formula; space group; theory; incompressibility [GPa]
Li4CuAgSb2; P-4m2; DFT-r2SCAN; 53